Computed values

At the HSE06 on r²SCAN geometries level, an O atom (bonded to 1 In, 1 Ga and 2 Zn; 3.45 Å from the defect) at interstitial H (charge -1; as H on metal; nearest metals Zn at 1.6 Å, Zn at 2.0 Å, Zn at 2.6 Å, Ga at 3.1 Å and Ga at 3.2 Å) in low-density amorphous InGaZnO4 (5.53 g/cm³) (remark: such values missed their lab check; a learned potential made the glass; usually not the lowest form at this charge) shows a quadrupole coupling C_Q of ¹⁷O of 3.96 MHz. According to r²SCAN+rVV10, a single Br atom on free-standing nanoporous graphene (one hexagon of six C atoms removed, 6 pore-edge atoms substituted by N) (transition-state structure for through-plane transport) has a distance from the sheet's mid-plane of 0.00 Å, a Bader charge of Br of 0.18 e, a magnetic moment in the PAW sphere of Br of 0.88 μB, a shortest distance from the guest Br to the sheet's N of 2.84 Å and a largest displacement of an atom of the sheet of 0.03 Å. At the r²SCAN+rVV10 level, polar orthorhombic (Pca21) ZrO2 with Sn on 25% of the cation sites (stress-free, one quasi-random Zr24Sn8O64 cell, single domain, axis 1 the long one and 3 along the polarization as counted from fluorite) (remark: not checked against measurements) shows an elastic constant C11 of 147 GPa, an elastic constant C22 of 343 GPa, an elastic constant C33 of 325 GPa, an elastic constant C23 of 95 GPa, an elastic constant C13 of -1 GPa and an elastic constant C12 of 54 GPa. According to transition-state theory on r²SCAN+rVV10, HfCl4 adsorbed on bare copper(111) (0.88 nm² periodic slab model) has a Arrhenius activation energy of molecular desorption (250 °C) of 1.13 eV, a log10 of the prefactor of molecular desorption in s⁻¹ (250 °C) of 16.5, a log10 of the rate constant of molecular desorption in s⁻¹ (150 °C) of 3.0, a log10 of the rate constant of molecular desorption in s⁻¹ (250 °C) of 5.6, a log10 of the rate constant of molecular desorption in s⁻¹ (350 °C) of 7.4 and a log10 of the rate constant of molecular desorption in s⁻¹ (450 °C) of 8.6.